DFT results

According to r2SCAN+SOC, a neutral missing Hg atom in orthorhombic ordered Cd0.5Hg0.5S0.5Te0.5 [I212121] (pure-element reservoirs, 32-atom supercell) (remark: doubtful: it includes the strain energy of another functional's geometry) has a formation energy of 1.93 eV.